Calculated properties

Q: What does r²SCAN+rVV10 give for Mg ad-cluster of 6 atoms on Pt(111) (most stable structure that is 3D or stands on the surface) (remark: the program warned about an electronic state)?
A: The smallest Mg-Mg separation within the cluster is 2.99 angstrom, the shortest adsorbate–Pt(surface) distance is 2.53 angstrom, the net Bader charge of the cluster is 5.73 e, the cluster-projected net spin moment, Hirshfeld scheme is 0.0 μB and the binding energy of the cluster to the surface, relative to the free cluster in the same frozen geometry (positive if bound) is 15.11 eV.

Q: What does r²SCAN+rVV10 give for a 5-atom Mg cluster on bare GaAs(110) (lowest flat-lying form) (remark: the flat form isn't level)?
A: The smallest Mg-Mg separation within the cluster is 3.27 angstrom, the shortest adsorbate–Ga(surface) distance is 2.65 angstrom, the net Bader charge of the cluster is 6.13 e, the cluster-projected net spin moment, Hirshfeld scheme is 0.0 μB and the binding energy of the cluster to the surface, relative to the free cluster in the same frozen geometry (positive if bound) is 7.47 eV.